Within r²SCAN+SOC, neutral interstitial Sb in CdSnAsSb (space group I212121, no. 24) (32-atom cell, μi = μi(pure element)) (remark: doubtful: it includes the strain energy of another functional's geometry) is found to have a formation energy of 2.81 eV.
An Al atom occupying a Pb lattice site in Na2CdPbO4 (space group P2/m, no. 10) (1 out of 4) was studied in HISS, where its theoretical E_LUMO − E_HOMO equals 0.248 eV, its total spin moment per cell equals 1 μB and its max. atomic spin moment ms equals 0.329 μB.
Within HSE12s, Nb4WAl (space group C2/m, no. 12) is found to have a N(E) within ~0.4 eV of EF of 0.755 states/eV per atom.
The (110) surface of YbBr2 (space group Pbcn) (10.1 Å film) was studied in hybrid DFT (HSE06) (remark: doubtful), where its theoretical band gap equals 3.09 eV.
H substituting for N in rock-salt MnN (space group Fm-3m) (1 in 16) was studied in DFT (r2SCAN) (remark: not the ground state), where its N(E) within ~0.4 eV of EF equals 0.428 states/eV per atom, its spin polarization around the Fermi energy equals 28.44 %, its total spin moment per cell equals 58.22 μB and its max. atomic spin moment ms equals 3.497 μB.
Within DFT (PBEsol), NiAu2Sb6 (space group P-31m, no. 162) is found to have a N(E) within ~0.4 eV of EF of 0.429 states/eV per atom.
Within BEEF-vdW, a (11-20)-oriented VGe2 surface (space group P6222, no. 180) (6.3 Å thick film) (remark: doubtful: it includes the strain energy of another functional's geometry) is found to have a surface energy per unit area of 1.29 J/m^2.
Within PET-OMAD-S (machine-learned potential), the (010) surface of Mg2PtPd3 (space group Cmmm) (12.1 Å film) is found to have a surface energy per unit area of 1.36 J/m^2.
A Ge atom occupying an In lattice site (site 2 of 3) in MgLa2Zn3In4 (space group C222, no. 21) (1 out of 12) was studied in DFT (LDA) (remark: doubtful: it includes the strain energy of another functional's geometry), where its substitution energy equals 0.23 eV.
Within HSE12s, a (001)-oriented TaPt3Ni surface (space group C2/c, no. 15) (6.7 Å thick film) is found to have an E_vac − EF of 5.09 eV.
Al7PSb6 (space group I-4m2) was studied in DD-r²SCANH, where its theoretical largest Eg near the Fermi energy equals 1.556 eV and its theoretical E_LUMO − E_HOMO equals 1.556 eV.
Pb3O4 (space group Pbam) was studied in WC, where its theoretical largest Eg near the Fermi energy equals 1.022 eV and its theoretical E_LUMO − E_HOMO equals 1.022 eV. When Pb3O4 (P42/mbc) is measured, the band gap is 2.1 eV (n-type).
A Mn atom occupying a Fe lattice site in KFeO2 (space group I-42d, no. 122) (1 out of 8) was studied in hybrid DFT (HSE06), where its theoretical largest Eg near the Fermi energy equals 3.278 eV, its theoretical E_LUMO − E_HOMO equals 3.278 eV, its total spin moment per cell equals 1 μB and its max. atomic spin moment ms equals 3.893 μB.
Cs3Ag3AsP (space group R3m, no. 160) was studied in PET-OMat-S+D3(BJ) (machine-learned potential), where its transverse elastic wave velocity in the polycrystal equals 1.039 km/s and its Debye temperature derived from elastic moduli equals 110.0 K.
The (100) surface of Sc5In2Al (space group I4/mmm) (6.7 Å film) was studied in HISS, where its theoretical band gap equals 0.00 eV.
Within rev-vdW-DF2, an Au atom occupying a Hg lattice site (site 2 of 2) in SnHg3Se4 (space group I-42m, no. 121) (1 out of 12) (remark: doubtful: it includes the strain energy of another functional's geometry) is found to have a substitution energy of 0.39 eV.